First-principles data

SevenNet-0 (machine-learned potential) run on iron nickel phosphide FeNiP in P-62m, neutral Ni vacancy defect, 27-atom simulation cell, with respect to the elemental phases finished: formation energy = 0.49 eV
LDA run on t-tellurium, neutral monovacancy, 27-atom simulation cell, with respect to the elemental phases (remark: doubtful) finished: formation energy = 0.73 eV [experiment: Te (P3121): vacancy formation energy = 0.8 eV (single crystal, approximate, from quenched-in acceptor concentration attributed to vacancies, quenching)]
LDA run on Mo2S3Te in P3m1, neutral interstitial S, 24-atom simulation cell, with respect to the elemental phases (remark: doubtful: it includes the strain energy of another functional's geometry) finished: formation energy = 0.59 eV
PBEsol run on magnesium indium aluminum oxide MgInAlO4 in R3m, neutral In-on-Al antisite defect, 28-atom simulation cell, with respect to the elemental phases finished: formation energy = 4.25 eV
PBE+D3 run on lanthanum aluminum germanide LaAl2Ge2 in P-3m1, neutral interstitial Ge, (0001) biaxial strain ε = -1.5%, 45-atom cell, relative to the pure elements (remark: doubtful: it includes the strain energy of another functional's geometry) finished: formation energy = 1.60 eV
PET-OMat-S (machine-learned potential) run on WMoSe2Te2 in P-6m2, neutral Se vacancy, 24-atom cell, from the pure elements (remark: doubtful: it includes the strain energy of another functional's geometry) finished: formation energy = 3.34 eV
r²SCAN run on indium aluminum nitride In5AlN6 in P3m1, neutral In vacancy defect (site 1 of 5), 36-atom simulation cell, with respect to the elemental phases finished: formation energy = 6.42 eV
r²SCAN run on Ta3NbC3Si in Immm, neutral C vacancy defect (next to 2 Nb and 4 Ta), 32-atom simulation cell, with respect to the elemental phases finished: formation energy = 0.65 eV
rev-vdW-DF2 run on Bi2Sb2SeTe5 in P1, neutral Te-on-Sb antisite (next to 1 Se and 5 Te), 30-atom cell, from the pure elements finished: formation energy = 0.93 eV
PBEsol run on cobalt nickel silicide Co3NiSi8 in Cmmm, neutral Si vacancy defect (next to 2 Co and 2 Ni), 24-atom simulation cell, with respect to the elemental phases finished: formation energy = 2.69 eV
optB88-vdW run on orthorhombic palladium diselenide, neutral Pd vacancy defect, supercell size: 24 atoms, chemical potential limit: Se-rich (remark: doubtful: it includes the strain energy of another functional's geometry) finished: formation energy = 0.07 eV
MS2 run on rubidium zinc arsenide RbZn4As3 in P4/mmm, neutral As-on-Zn antisite defect, 32-atom simulation cell, with respect to the elemental phases (remark: doubtful: it includes the strain energy of another functional's geometry) finished: formation energy = 1.65 eV
PBE run on Ge3Sn in P3m1, neutral Sn vacancy defect (site 2 of 2), supercell size: 32 atoms, chemical potential limit: Ge-rich finished: formation energy = 0.62 eV
r2SCAN+rVV10 run on rock-salt sodium chloride in Fm-3m, neutral Li interstitial, supercell size: 32 atoms, chemical potential limit: Na-rich (remark: doubtful: it includes the strain energy of another functional's geometry) finished: formation energy = 2.23 eV
PET-OMat-S+D3(BJ) (machine-learned potential) run on LiH2N in C2, neutral Li vacancy defect (4-fold site), 32-atom simulation cell, with respect to the elemental phases finished: formation energy = 3.20 eV
PET-OMAD-S (machine-learned potential) run on NbWSTe3 in P3m1, neutral W vacancy defect, 24-atom simulation cell, with respect to the elemental phases (remark: doubtful: it includes the strain energy of another functional's geometry) finished: formation energy = 2.75 eV